{"formula": "(001)-oriented BeTlBr3 surface", "sg": "C2/m, No. 12", "case": "16.3 Å thick layer", "xc": "GAM", "remark": "doubtful: it includes the strain energy of another functional's geometry", "surface energy per unit area [J m-2]": 0.05}
{"formula": "(010)-oriented ScCoTiSi2 surface", "sg": "C2/m, No. 12", "case": "7.7 Å thick layer", "xc": "r2SCAN", "surface energy per unit area [J m-2]": 2.34}
{"formula": "(010)-oriented ScSbTe surface", "sg": "Pnma, No. 62", "case": "6.1 Å thick layer", "xc": "r2SCAN", "surface energy per unit area [J m-2]": 0.75}
{"formula": "(110)-oriented ordered Mg0.5Zn0.5Sc surface", "sg": "P4mm, No. 99", "case": "4.4 Å thick layer", "xc": "AM05", "remark": "doubtful: it includes the strain energy of another functional's geometry", "surface energy per unit area [J m-2]": 1.24}
{"formula": "(100)-oriented InGa2P3 surface", "sg": "C2/m, No. 12", "case": "11.9 Å thick layer", "xc": "MS-B86bl", "remark": "doubtful: it includes the strain energy of another functional's geometry", "surface energy per unit area [J m-2]": 0.69}
{"formula": "(10-10)-oriented Zr6PdSe2 surface", "sg": "P-62m, No. 189", "case": "6.4 Å thick layer", "xc": "HISS", "remark": "doubtful: it includes the strain energy of another functional's geometry", "surface energy per unit area [J m-2]": 1.45}
{"formula": "(311)-oriented USi3 surface", "sg": "Pm-3m, No. 221", "case": "12.0 Å thick layer", "xc": "N12", "remark": "doubtful: it includes the strain energy of another functional's geometry", "surface energy per unit area [J m-2]": 2.33}
{"formula": "(100)-oriented Ti5WGe2Si2 surface", "sg": "Cmmm, No. 65", "case": "3.5 Å thick layer", "xc": "PBEsol", "surface energy per unit area [J m-2]": 1.97}
{"formula": "InAl2NP2", "sg": "I-4m2", "case": "(100) surface, 3.7 Å film", "xc": "HSE06", "surface energy per unit area [J m-2]": 0.63}
{"formula": "(100)-oriented Ni5Ga2Si surface", "sg": "I4/mmm, No. 139", "case": "9.1 Å thick layer", "xc": "HSE06", "remark": "doubtful: it includes the strain energy of another functional's geometry", "surface energy per unit area [J m-2]": 1.65}
{"formula": "VWSn", "sg": "I4/mmm", "case": "(101) surface, 9.4 Å film", "xc": "r2SCAN", "surface energy per unit area [J m-2]": 2.15}
{"formula": "Ti4AuZn", "sg": "P4/mmm", "case": "(110) surface, 4.2 Å film", "xc": "HSE06", "remark": "doubtful: it includes the strain energy of another functional's geometry", "surface energy per unit area [J m-2]": 2.01}